Task: estimate the PBE result for a (010) slab of AgBiS [#62] (t$_{film}$ = 4.4 Å).
Answer: electron affinity (EA) 4.57 eV

Q: What does PBE give for the (110) surface of MgSnP2 [I-42d] (6.3 Å film)?
A: The electron affinity (EA) is 4.67 eV.

Q: What does optB88-vdW give for a sheet of WMo2S2Se4 [Cm] (1 layer)?
A: The electron affinity (EA) is 3.96 eV.

Task: estimate the HSE06@PBE result for a (0001) slab of SrCd$_2$P$_2$ [#164] (t$_{film}$ = 14.6 Å).
Answer: electron affinity (EA) 3.24 eV